{"compound": "Ti2NAs", "space_group": "R3m", "system": "(11-20) surface, 9.4 Å film", "method": "HSE06", "remark": "doubtful: it includes the strain energy of another functional's geometry", "surface energy per unit area [J m-2]": 1.9}
{"compound": "VIrO5", "space_group": "C2/c, monoclinic", "system": "neutral vanadium vacancy (Vac_V), relative to the pure elements, supercell of 28 atoms", "method": "vdW-DF", "remark": "doubtful: it includes the strain energy of another functional's geometry", "energy of formation [eV]": 10.1}